Calculated properties

We ran LDA on a neutral Se monovacancy (site 2 of 2) in ZrSSe [Pmn21, #31] (24-atom cell) (remark: doubtful: the moment doesn't fit the electron count, so bands are partly filled on this k-mesh) and found that its net spin moment of the cell is 1.494 μB and its largest spin moment on one atom is 0.195 μB.